We ran r2SCAN+rVV10 on Cc Cu2SiSe3(010) on Pbca ZnAs(010) and found that its work of separation per unit area is 0.790 J m⁻², its d_min (film–substrate) is 2.31 Å and its interface dipole barrier is 0.294 eV.

We ran r2SCAN+rVV10 with HSE06 band edges on the KZnF3(100)/SrTiO3(100) heterojunction and found that its valence band offset ΔEv (positive if lower in SrTiO3) is -1.96 eV and its conduction band offset ΔEc (positive if lower in SrTiO3) is 1.08 eV.